Computed values

## free-standing (001) slab of monoclinic (P21/c) ZrO2 with 6 cation layers, p(2×1), clean surfaces, 2 substitutional Ga at Zr sites with 1 O vacancy per 54 Å² cell, dopants in the middle of the film
r2SCAN on r2SCAN+rVV10 geometries results
remark: not checked against measurements; the doped film is only metastable
solution energy (taking up β-Ga2O3 and giving off monoclinic ZrO2): 0.929 eV per Ga
magnitude of the change on doping in the vacuum-level step: 0.06 eV